First-principles data

Formula	Space group	Case	Method	Remark	Result
reaction MoH2(EtCp)2* + O* → MoH2(EtCp)* + cyclo[C(CH2CH3)(O)CHCHCHCH]* on Mo(110)	-	-	harmonic transition-state theory on rev-vdW-DF2	this method missed its lab check on barriers; an adsorbate's ring lies on the surface, and has nearly left its metal; the saddle is only one stage's, and another may be higher; the barrier may be too low, as DFT didn't follow the whole path; DFT didn't follow the whole path	log10 k_fwd (s⁻¹ per site, unit coverages) at 200 °C -8.8; log10 k_fwd (s⁻¹ per site, unit coverages) at 300 °C -5.1; log10 k_fwd (s⁻¹ per site, unit coverages) at 400 °C -2.5
antipolar orthorhombic (Pbca) Hf0.5Zr0.5O2 with Sr on 6.25% of the cation sites and compensating vacancies on 3.12% of the O sites	-	clamped to the polar phase's (001) plane at +2% biaxial strain, in its own lowest orientation, one quasi-random Hf15Zr15Sr2O62 cell	HSE06 on r2SCAN+rVV10 geometries	not checked against measurements	computed bandgap energy (counting any defect levels) 5.49 eV
monoclinic HfO2	P21/c	Lu on Hf's site next to Nb on Hf's site, in its lowest form at each charge	DD-r2SCAN	not checked against measurements	relaxation volume in charge state -1 with the Fermi level at the valence band maximum 4.6 Å^3; relaxation volume for q = -1, E_F at the CBM 3.4 Å^3
initially bare 4H-SiC(11-20) after adsorption of 3.7 O per nm²	-	removal of one surface atom as Si(g), simulation cell with a 1.07 nm² cross-section parallel to the surface	RPBE//r2SCAN+rVV10	not checked against measurements; a lower structure may exist; a rebuilt layer, which a real surface needn't reach; an upper bound	removal energy of the most easily removed site found, with surface species providing any ligands 7.72 eV
rutile TiO2	P4_2/mnm, No. 136	Os on the Ti site, charge +2, spin 1, about C2h symmetry, nucleus: Os with 6 O at 1.87 to 1.95 Å, part of the defect and with the most spin	r2SCAN on HSE06 geometries	-	site spin magnetisation (Voronoi-cell integration) 1.244 electrons
clean rutile-type GeO2(110)	-	etch step *GeCl2 + HCl(g) → *GeCl2-Cl + H (on 1 O) (HCl splitting its H-Cl bond; once the site has reacted with 2 HCl), computational cell spanning 1.07 nm² in the surface plane	transition-state theory on HSE06-D3(BJ)//r2SCAN+rVV10	not checked against measurements; sensitive to the slab's thickness	log₁₀ of the barrier-crossing rate (s⁻¹ per free site) from the gas phase at 25 °C and 1 Torr -9.9; log₁₀ of the barrier-crossing rate (s⁻¹ per free site) from the gas phase at 250 °C and 1 Torr -4.7; log₁₀ of the barrier-crossing rate (s⁻¹ per free site) from the gas phase at 600 °C and 1 Torr -1.8; log10 of the elementary-step rate constant in s⁻¹ from the adsorbed state at T = 25 °C -8.5; log10 of the elementary-step rate constant in s⁻¹ from the adsorbed state at T = 250 °C 0.2; log10 of the elementary-step rate constant in s⁻¹ from the adsorbed state at T = 600 °C 4.8
quartz (SiO2)	P3_221, No. 154	Al–S complex (Al_Si–S_O), in the q = +3 charge state	DFT-r2SCAN	such values missed their lab check	defect-induced change in the 1s binding energy of one oxygen atom 1.3 Å from the center of the defect (initial-state model, relative to the perfect crystal) 5.16 eV; defect-induced change in the 1s binding energy of one oxygen atom 1.7 Å from the center of the defect (initial-state model, relative to the perfect crystal) 4.43 eV; defect-induced change in the 1s binding energy of one oxygen atom 2.1 Å from the center of the defect (initial-state model, relative to the perfect crystal) 1.86 eV; defect-induced change in the 2p binding energy of one silicon atom 3.0 Å from the center of the defect (initial-state model, relative to the perfect crystal) 2.90 eV; defect-induced change in the 2p binding energy of one silicon atom 3.2 Å from the center of the defect (initial-state model, relative to the perfect crystal) 2.65 eV; defect-induced change in the 2p binding energy of one silicon atom 3.3 Å from the center of the defect (initial-state model, relative to the perfect crystal) 3.47 eV
HfB2	P6/mmm	Ir migration by the interstitial mechanism	optB86b-vdW on r2SCAN geometries	not checked against measurements; may not be converged with the cell's size	highest saddle-point energy along the Ir diffusion path relative to bulk Ir 12.46 eV
slab model of the monoclinic Hf0.5Zr0.5O2 (111) surface (P21/c, free-standing, 6 cation layers)	-	Hf–Zr alternating planes, no adsorbates, 2 La_Hf + 1 V_O / 49 Å², dopants in the outermost cation layer	r2SCAN on r2SCAN+rVV10 geometries	not checked against measurements	energy of solution of lanthanum from hexagonal La2O3, forming monoclinic HfO2 -0.787 eV per La; doping-induced change in the vacuum level difference (dopant-side surface minus opposite surface) -0.59 eV
Cu	Fm-3m	randomly placed Sb atoms on Cu sites, 2.9 per 100 lattice sites, atoms at rest, averaged over directions	r2SCAN + Kubo-Greenwood on PBEsol geometries	-	residual resistivity ρ_0 11.3 μΩ cm; ρ_res/c (c = defect concentration) 3.9 μΩ cm per % of sites
amorphous InGaZnO4 surface with 6.9 OH groups per nm²	-	band of the C-C stretch of CH3 bonded to C (one mode per cell) at the reacting site before the step O-H* + O-ZnEt* → (O)2Zn* + C2H6 (earlier: ZnEt2 binds at O-H and loses Et as C2H6), cell covering 1.2 square nanometres	rev-vdW-DF2	one small patch, and a learned potential made the glass	bond length averaged over the stretching bonds 1.533 Å
the gas-phase reaction Cr(CO)5(PF3) → Cr(CO)4(PF3) + CO	-	-	a collision-limit estimate on ωB97M(2)//PBE0-D3(BJ)	not checked against measurements	log10 of an upper bound on the high-pressure rate constant in s⁻¹ at 200 °C -3.0; log10 of an upper bound on the high-pressure rate constant in s⁻¹ at 300 °C 0.8; log10 of an upper bound on the high-pressure rate constant in s⁻¹ at 400 °C 3.4